CrMo2TiN4 (Cm), carbon incorporated on the nitrogen sublattice (next to 3 Cr and 3 Ti), on 1 of 16 sublattice sites by r2SCAN -> density of states within about 0.4 eV of the Fermi level 0.337 states/eV per atom, spin polarisation near the Fermi level -14.50 %, net spin moment of the cell 2.288 μB, largest spin moment on one atom 2.348 μB
PdRuLa2 (Fm-3m), neutral palladium on the lanthanum site, 32-atom simulation cell by r²SCAN+SOC -> density of states within about 0.4 eV of the Fermi level 0.622 states/eV per atom